DFT results

At the hybrid DFT (HSE06) level, the (110) surface plane of Ti₂MoAl intermetallic (No. 123) (11.4 Å thick film) (remark: doubtful: it includes the strain energy of another functional's geometry) shows an E_surf of 2.38 J/m2.

According to r2SCAN+D3(BJ), a neutral missing copper atom (V_Cu) in KMgCuS₂ (potassium magnesium copper sulfide) (No. 13) (40-atom host supercell) has a total spin moment per cell of 1 μB and a maximum local spin moment of 0.353 μB.

According to TM, aluminum at the selenium position (Al_Se) in 2H beta-gallium monoselenide (1/16 substitution) has a calculated occupied-unoccupied gap of 0.000 eV.

According to hybrid DFT (HSE06), Ge substituting for In (site 1 of 2) in bixbyite In2O3 (Ia-3) (1 in 16) has a calculated widest DOS gap near the Fermi level EF of 2.326 eV and a calculated occupied-unoccupied gap of 0.000 eV. As measured, undoped In2O3 (Ia-3) has a band gap of 2.89 eV.